{"compound": "MgGa2SiAs4", "space_group": "I-42m, No. 121", "method": "HSE06 + spin-orbit coupling", "intrinsic electron or hole concentration at 900 K [cm^-3]": 2.3e+15}
{"compound": "Na2CdSn", "space_group": "P63/mmc, No. 194", "method": "HSE06 + spin-orbit coupling", "intrinsic electron or hole concentration at room temperature [cm^-3]": 5.9e+19, "intrinsic electron or hole concentration at 600 K [cm^-3]": 7.5e+19, "intrinsic electron or hole concentration at 900 K [cm^-3]": 9.9e+19}
{"compound": "HgCd3Te4", "space_group": "I-42m", "method": "HSE06 + spin-orbit coupling", "intrinsic electron or hole concentration at 600 K [cm^-3]": 1.9e+15, "intrinsic electron or hole concentration at 900 K [cm^-3]": 6.4e+16}
{"compound": "SrAlGeF", "space_group": "P4/nmm, No. 129", "method": "r²SCAN + spin-orbit coupling", "remark": "The undoped crystal's own electrons and holes change the coefficient by 10 μV/K or more up to 10²⁰ per cm³ at 300 K, up to 10²⁰ at 600 K and up to 10²¹ at 900 K, and the second set's often at heavier doping and lower temperature too. Those values hang on the overlap, and on giving electrons and holes the same relaxation time. r2SCAN can close a real gap. HSE06 gives these bands no gap", "intrinsic electron or hole concentration at room temperature [cm^-3]": 6.5e+19, "intrinsic electron or hole concentration at 600 K [cm^-3]": 1.1e+20, "intrinsic electron or hole concentration at 900 K [cm^-3]": 1.6e+20}
{"compound": "LiSbS2", "space_group": "C2/c, No. 15", "method": "HSE06 + spin-orbit coupling", "intrinsic electron or hole concentration at 600 K [cm^-3]": 5.5e+15, "intrinsic electron or hole concentration at 900 K [cm^-3]": 2e+17}
{"compound": "Cu2ZrTeSe2", "space_group": "C2/m", "method": "HSE06 + spin-orbit coupling", "intrinsic electron or hole concentration at room temperature [cm^-3]": 2.5e+14, "intrinsic electron or hole concentration at 600 K [cm^-3]": 1.8e+17, "intrinsic electron or hole concentration at 900 K [cm^-3]": 2.1e+18}
{"compound": "CuAsS2", "space_group": "Pnma, No. 62", "method": "r²SCAN + spin-orbit coupling", "remark": "The undoped crystal's own electrons and holes change the coefficient by 10 μV/K or more up to 10¹⁹ per cm³ at 600 K and up to 10²⁰ at 900 K, and the second set's often at heavier doping and lower temperature too. Those values, of which some even have their sign reversed, hang on the gap, and on giving electrons and holes the same relaxation time. r2SCAN usually makes a gap too narrow. HSE06 gives these bands a gap of 1.15 eV", "intrinsic electron or hole concentration at room temperature [cm^-3]": 6.6e+15, "intrinsic electron or hole concentration at 600 K [cm^-3]": 2e+18, "intrinsic electron or hole concentration at 900 K [cm^-3]": 1.8e+19}
{"compound": "Ba3AlP3", "space_group": "Cmce, No. 64", "method": "r²SCAN + spin-orbit coupling", "remark": "The undoped crystal's own electrons and holes change the coefficient by 10 μV/K or more up to 10¹⁸ per cm³ at 900 K, and the second set's often at heavier doping and lower temperature too. Those values hang on the gap, and on giving electrons and holes the same relaxation time. r2SCAN usually makes a gap too narrow. HSE06 gives these bands a gap of 1.31 eV", "intrinsic electron or hole concentration at 600 K [cm^-3]": 1.3e+16, "intrinsic electron or hole concentration at 900 K [cm^-3]": 5.6e+17}
{"compound": "Ca2Zn2P3", "space_group": "C2/m, No. 12", "method": "HSE06 + spin-orbit coupling", "intrinsic electron or hole concentration at 600 K [cm^-3]": 6.6e+15, "intrinsic electron or hole concentration at 900 K [cm^-3]": 2.7e+17}
{"compound": "Ag2In2TeS3", "space_group": "C2, No. 5", "method": "HSE06 + spin-orbit coupling", "intrinsic electron or hole concentration at 900 K [cm^-3]": 1.1e+16}
{"compound": "KCu3Se2", "space_group": "C2/m, No. 12", "method": "HSE06 + spin-orbit coupling", "intrinsic electron or hole concentration at 600 K [cm^-3]": 2.1e+15, "intrinsic electron or hole concentration at 900 K [cm^-3]": 1.1e+17}
{"compound": "BaAg2GeSe2S2", "space_group": "C2", "method": "r²SCAN + spin-orbit coupling", "remark": "The undoped crystal's own electrons and holes change the coefficient by 10 μV/K or more up to 10¹⁸ per cm³ at 900 K, and the second set's often at heavier doping and lower temperature too. Those values hang on the gap, and on giving electrons and holes the same relaxation time. r2SCAN usually makes a gap too narrow. HSE06 gives these bands a gap of 1.29 eV", "intrinsic electron or hole concentration at 600 K [cm^-3]": 1.6e+16, "intrinsic electron or hole concentration at 900 K [cm^-3]": 3.8e+17}
{"compound": "Rb2PdI2Br4", "space_group": "I4/mmm, No. 139", "method": "HSE06 + spin-orbit coupling", "intrinsic electron or hole concentration at 600 K [cm^-3]": 1.5e+16, "intrinsic electron or hole concentration at 900 K [cm^-3]": 5.1e+17}
{"compound": "Ba4SrTe5", "space_group": "R-3m, No. 166", "method": "HSE06 + spin-orbit coupling", "intrinsic electron or hole concentration at 900 K [cm^-3]": 2.8e+14}
{"compound": "SrSnOTe", "space_group": "Pnma", "method": "HSE06 + spin-orbit coupling", "intrinsic electron or hole concentration at 900 K [cm^-3]": 1.5e+16}
{"compound": "Ag2Si2O5", "space_group": "Pbcn", "method": "r²SCAN + spin-orbit coupling", "intrinsic electron or hole concentration at 900 K [cm^-3]": 9.9e+15}
{"compound": "Ag2SnTe2S", "space_group": "Cmc21", "method": "r²SCAN + spin-orbit coupling", "remark": "The undoped crystal's own electrons and holes change the coefficient by 10 μV/K or more up to 10¹⁹ per cm³ at 300 K, up to 10²⁰ at 600 K and up to 10²⁰ at 900 K, and the second set's often at heavier doping and lower temperature too. Those values, of which some even have their sign reversed, hang on the gap, and on giving electrons and holes the same relaxation time. r2SCAN usually makes a gap too narrow. HSE06 gives these bands a gap of 0.52 eV", "intrinsic electron or hole concentration at room temperature [cm^-3]": 3.9e+17, "intrinsic electron or hole concentration at 600 K [cm^-3]": 4.4e+18, "intrinsic electron or hole concentration at 900 K [cm^-3]": 1.9e+19}
{"compound": "La4N2S3", "space_group": "C2/m, No. 12", "method": "r²SCAN + spin-orbit coupling", "intrinsic electron or hole concentration at 900 K [cm^-3]": 1.1e+16}
{"compound": "HgCd2O3", "space_group": "R-3m, No. 166", "method": "HSE06 + spin-orbit coupling", "intrinsic electron or hole concentration at 900 K [cm^-3]": 2.8e+16}
{"compound": "Zr2NiRuSb2", "space_group": "I-42d, No. 122", "method": "r²SCAN + spin-orbit coupling", "remark": "The undoped crystal's own electrons and holes change the coefficient by 10 μV/K or more up to 10¹⁸ per cm³ at 600 K and up to 10¹⁹ at 900 K, and the second set's often at heavier doping and lower temperature too. Those values, of which some even have their sign reversed, hang on the gap, and on giving electrons and holes the same relaxation time. HSE06 gives these bands a gap of 0.83 eV", "intrinsic electron or hole concentration at room temperature [cm^-3]": 1.1e+14, "intrinsic electron or hole concentration at 600 K [cm^-3]": 2.1e+17, "intrinsic electron or hole concentration at 900 K [cm^-3]": 4.1e+18}
{"compound": "Bi2GeTe4", "space_group": "R-3m, No. 166", "method": "r²SCAN + spin-orbit coupling", "remark": "The undoped crystal's own electrons and holes change the coefficient by 10 μV/K or more up to 10¹⁹ per cm³ at 300 K, up to 10²⁰ at 600 K and up to 10²⁰ at 900 K, and the second set's often at heavier doping and lower temperature too. Those values hang on the gap, and on giving electrons and holes the same relaxation time. r2SCAN usually makes a gap too narrow. HSE06 gives these bands a gap of 0.07 eV", "intrinsic electron or hole concentration at room temperature [cm^-3]": 1.2e+18, "intrinsic electron or hole concentration at 600 K [cm^-3]": 1.2e+19, "intrinsic electron or hole concentration at 900 K [cm^-3]": 3.9e+19}
{"compound": "ZrPdSi", "space_group": "Pnma, No. 62", "method": "r²SCAN + spin-orbit coupling", "remark": "The undoped crystal's own electrons and holes change the coefficient by 10 μV/K or more up to 10²¹ per cm³ at 300 K, up to 10²¹ at 600 K and up to 10²¹ at 900 K, and the second set's often at heavier doping and lower temperature too. Those values, of which some even have their sign reversed, hang on the overlap, and on giving electrons and holes the same relaxation time. HSE06 gives these bands no gap", "intrinsic electron or hole concentration at room temperature [cm^-3]": 1.4e+20, "intrinsic electron or hole concentration at 600 K [cm^-3]": 2.3e+20, "intrinsic electron or hole concentration at 900 K [cm^-3]": 4.1e+20}
{"compound": "Ge4Te3Se", "space_group": "R3m, No. 160", "method": "r²SCAN + spin-orbit coupling", "remark": "The undoped crystal's own electrons and holes change the coefficient by 10 μV/K or more up to 10¹⁹ per cm³ at 600 K and up to 10²⁰ at 900 K, and the second set's often at heavier doping and lower temperature too. Those values hang on the gap, and on giving electrons and holes the same relaxation time. r2SCAN usually makes a gap too narrow. HSE06 gives these bands a gap of 0.42 eV", "intrinsic electron or hole concentration at room temperature [cm^-3]": 7.7e+16, "intrinsic electron or hole concentration at 600 K [cm^-3]": 3.4e+18, "intrinsic electron or hole concentration at 900 K [cm^-3]": 1.6e+19}
{"compound": "Ag3PTe4", "space_group": "Pmn21", "method": "r²SCAN + spin-orbit coupling", "remark": "The undoped crystal's own electrons and holes change the coefficient by 10 μV/K or more up to 10¹⁸ per cm³ at 300 K, up to 10¹⁹ at 600 K and up to 10²⁰ at 900 K, and the second set's often at heavier doping and lower temperature too. Those values hang on the gap, and on giving electrons and holes the same relaxation time. r2SCAN usually makes a gap too narrow. HSE06 gives these bands a gap of 0.52 eV", "intrinsic electron or hole concentration at room temperature [cm^-3]": 2.7e+17, "intrinsic electron or hole concentration at 600 K [cm^-3]": 5.8e+18, "intrinsic electron or hole concentration at 900 K [cm^-3]": 2.7e+19}
{"compound": "ZnGaAlTe3Se", "space_group": "P1", "method": "r²SCAN + spin-orbit coupling", "intrinsic electron or hole concentration at 900 K [cm^-3]": 5e+15}
{"compound": "BaP10", "space_group": "Cmc21", "method": "HSE06 + spin-orbit coupling", "intrinsic electron or hole concentration at 900 K [cm^-3]": 2.7e+15}
{"compound": "Bi3AsSe3", "space_group": "P21/m, No. 11", "method": "HSE06 + spin-orbit coupling", "intrinsic electron or hole concentration at room temperature [cm^-3]": 7.8e+17, "intrinsic electron or hole concentration at 600 K [cm^-3]": 8.1e+18, "intrinsic electron or hole concentration at 900 K [cm^-3]": 3e+19}
{"compound": "1T-TiSe2", "space_group": "P-3m1", "method": "HSE06 + spin-orbit coupling", "intrinsic electron or hole concentration at room temperature [cm^-3]": 1.2e+20, "intrinsic electron or hole concentration at 600 K [cm^-3]": 1.5e+20, "intrinsic electron or hole concentration at 900 K [cm^-3]": 2.1e+20}
{"compound": "MgCd4Te5", "space_group": "R3m, No. 160", "method": "HSE06 + spin-orbit coupling", "intrinsic electron or hole concentration at 900 K [cm^-3]": 1.5e+15}
{"compound": "Ag4CdSi2S7", "space_group": "Cc, No. 9", "method": "r²SCAN + spin-orbit coupling", "intrinsic electron or hole concentration at 900 K [cm^-3]": 1.6e+15}
{"compound": "galena (PbS)", "method": "r²SCAN + spin-orbit coupling", "remark": "The undoped crystal's own electrons and holes change the coefficient by 10 μV/K or more up to 10¹⁸ per cm³ at 300 K, up to 10¹⁹ at 600 K and up to 10¹⁹ at 900 K, and the second set's often at heavier doping and lower temperature too. Those values hang on the gap, and on giving electrons and holes the same relaxation time. r2SCAN usually makes a gap too narrow. HSE06 gives these bands a gap of 0.29 eV", "intrinsic electron or hole concentration at room temperature [cm^-3]": 1.5e+17, "intrinsic electron or hole concentration at 600 K [cm^-3]": 2.3e+18, "intrinsic electron or hole concentration at 900 K [cm^-3]": 8.7e+18}
{"compound": "CaZnPb", "space_group": "P63mc", "method": "r²SCAN + spin-orbit coupling", "remark": "The undoped crystal's own electrons and holes change the coefficient by 10 μV/K or more up to 10²⁰ per cm³ at 300 K, up to 10²⁰ at 600 K and up to 10²¹ at 900 K, and the second set's often at heavier doping and lower temperature too. Those values, of which some even have their sign reversed, hang on the overlap, and on giving electrons and holes the same relaxation time. r2SCAN can close a real gap. HSE06 gives these bands no gap", "intrinsic electron or hole concentration at room temperature [cm^-3]": 3e+20, "intrinsic electron or hole concentration at 600 K [cm^-3]": 3.2e+20, "intrinsic electron or hole concentration at 900 K [cm^-3]": 3.7e+20}